{"formula": "ScAuAg", "sg": "I4mm", "xc": "BLYP", "calculated band-gap energy [eV]": 0.00}
{"formula": "Mn2Ge", "sg": "#194", "case": "-1% biaxial strain in the (0001) plane", "xc": "OFR2", "magnetization M [μ_B/atom]": 1.44}